| compound | symmetry | case | theory | remark | result |
|---|---|---|---|---|---|
| Nb | Im-3m | r2SCAN structure | PBEsol + Boltzmann transport with a constant mean free path | not checked against measurements | transverse orbital magnetoresistance Δρ/ρ (averaged over three axes, with field times mean free path at 100 T nm) 0.19 %; transverse orbital magnetoresistance Δρ/ρ (averaged over three axes, with field times mean free path at 1000 T nm) 9.3 %; longitudinal orbital magnetoresistance Δρ/ρ (averaged over three axes, with field times mean free path at 100 T nm) 0.089 %; longitudinal orbital magnetoresistance Δρ/ρ (averaged over three axes, with field times mean free path at 1000 T nm) 3.1 % |
| reaction cyclo[C(CHC)CH(O)CHCCCH]* → cyclo[C(CH)CH(O)CHCCCH]* + C* on Ru(10-11) | - | - | rev-vdW-DF2 | this method missed its lab check | activation barrier from the adsorbed reactant 1.09 eV |
| gaseous Si(iBu)Cl3 | - | name: trichloro(isobutyl)silane | PBE0-D3(BJ)//ωB97X-D3(BJ) | not checked against measurements | vertical ionization energy 10.46 eV; adiabatic ionization energy 9.68 eV; anion vertical detachment energy 2.54 eV |
| substitutional Cl on the Si sublattice at the Σ5 (210)/[001] STGB in fluorite NiSi2 | - | solute at the Si site with the most free volume, 1 atom per 1.30 nm² | r²SCAN | not checked against measurements | segregation energy from a substitutional site in bulk NiSi2 (negative if bound) -1.53 eV |
| GaN(0001), with three F for every four top Ga atoms | - | surface Ga atom (bonded to F and 3 N; 1.7 Å below the surface's top heavy atom; one of 3 alike) | r2SCAN ΔSCF on r2SCAN+rVV10 geometries | its lab check passed, but had no case like this; the slab has an unscreened polarization field | final-state (screening) part of the Ga 2p3/2 shift (relative to the substrate's own line) 0.48 eV |
| amorphous SiO2 bearing 4.1 silicon-bound CH3 groups per square nanometer | - | C atom (in a molecule with no bond to the surface; bonded to O and 2 C; one of 2 alike) of intact adsorbed hexafluoroacetylacetone (enol), coverage 0.69 × 10¹⁴ cm⁻² | PBEsol ΔSCF on r2SCAN+rVV10 geometries | not checked against measurements; one small patch, and a learned potential made the glass; at best metastable, as a reacted form is lower | core-level C 1s binding-energy shift (relative to C bonded to O and 2 C in gaseous Hhfac, 1.23, 1.43 and 1.54 Å from its heavy neighbours) -1.43 eV |
| isolated neutral S–W diatomic system | - | unrestricted formalism, lowest electronic state obtained | scalar-relativistic CCSD(T) | unlike r2SCAN's | net number of unpaired spins (0.7 Å apart) 0.00; net number of unpaired spins (1.3 Å apart) 2; net number of unpaired spins (1.4 Å apart) 2; net number of unpaired spins (1.5 Å apart) 2; net number of unpaired spins (1.6 Å apart) 2 |
| bare TiN(100) surface | - | C atom (in C4F6; bonded to 2 F and 2 C; one of 2 alike) of reacted octafluorocyclobutane (split into C4F6 (on Ti) and 2 × F (on Ti)), coverage 0.86 × 10¹⁴ cm⁻² | r2SCAN ΔSCF on r2SCAN+rVV10 geometries | not checked against measurements; other products may be lower | core-level C 1s binding-energy shift (relative to C bonded to 2 F and 2 C in gaseous C4F8, after adding the adsorbate-free surface's work function) -3.20 eV; initial-state part of the C 1s shift (relative to C bonded to 2 F and 2 C in gaseous C4F8, after adding the adsorbate-free surface's work function) -0.66 eV; final-state (screening) part of the C 1s shift (relative to C bonded to 2 F and 2 C in gaseous C4F8, after adding the adsorbate-free surface's work function) -2.54 eV |
| cubic BAs | F-43m | Ta on B's site | DD-RSH-CAM | spin-orbit coupling matters here, and is left out; less sure for a partly filled d or f shell; a charge may not be stable | transition level above valence band (+2/+1) 0.16 eV; transition level below conduction band (+2/+1) 1.63 eV; transition level above valence band (-1/-2) 1.76 eV; transition level below conduction band (-1/-2) 0.04 eV |
| trisilylamine adsorbed on fluorinated monoclinic HfO2(001), with 7.6 bridging F per nm² | - | coverage 0.95 per nm², reacted: split into Si2NH6 (on Hf) and SiH3 (on O), 1 Si-N bond opened | ωB97M-V//r2SCAN+rVV10 | not checked against measurements; one of several forms of this termination; the surface is metastable, as it has a lower form; other products may be lower | reactive adsorption energy from the gas (negative if exothermic) -1.42 eV |
| N adatom layer on CoAl(110) terminated by both Al and Co atoms | - | surface cell area 0.91 nm² | rev-vdW-DF2 | not checked against measurements; the surface itself rearranges | mean formation energy per adsorbate (11.0 per nm², against N2(g)) -0.29 eV; mean formation energy per adsorbate (13.2 per nm², against N2(g)) -0.17 eV |
| Si3Ge (P-4m2) with In on 2.08% of the Si sites (7.5×10²⁰ cm⁻³) | - | ordered alloy, periodic array of neutral dopants, site beside 2 Si and 2 Ge, at the undoped r2SCAN lattice, site symmetry mm2, no spin-orbit coupling | r²SCAN | the same calculation in HSE06 missed its lab check; another form is close in energy, and other methods may prefer it | optical effective mass along c (undoped host with as many holes in rigid bands) 0.343 m_e; optical effective mass perpendicular to c (undoped host with as many holes in rigid bands) 0.344 m_e |
| InGaZnO4 (amorphous, low density, 5.24 g/cm³) | - | In atom (neighbours O at 2.08, 2.12, 2.12, 2.16 and 2.28 Å; nearest metal In at 3.15 Å; 4.24 Å from the defect) at an O vacancy (charge +1; the missing O was bonded to 2 Ga and 1 Zn; nearest metals Ga at 1.8 Å, Ga at 1.8 Å, Zn at 2.2 Å, Ga at 3.2 Å and In at 3.4 Å) | r²SCAN | a learned potential made the glass; this form is never the stable one in HSE06 | net s spin on the atom (in its PAW sphere) 0.003 electrons; net p spin on the atom (in its PAW sphere) 0.003 electrons; net d spin on the atom (in its PAW sphere) 0.001 electrons |
| H loss from adsorbed cyclopentadienyl to give cyclo[CCHCHCHCH]* and H* on Si-terminated Mo3Si(110) | - | - | rev-vdW-DF2 | this method missed its lab check | activation barrier from the adsorbed reactant 0.96 eV |
| third intermediate in the aqueous cleavage of the Si-O bond of Si(OPO(OH)2)(OSiH3)2-OSiH3 (a cluster model of SiO2) by water | - | 3 further explicit waters, in pure water, associative path; at this point: adduct | B3LYP-D4/C-PCM | - | Si-O distance (bond to the leaving group) 1.900 Å |
| aqueous [P(OH)4]⁺ | - | tetrahedral, singlet | ωB97M-V/SMD//B3LYP-D4 with 12 explicit outer waters | a structure keeps a stray imaginary mode; a species often fell apart among outer waters | total intrinsic atomic orbital charge on the outer waters 0.69 e |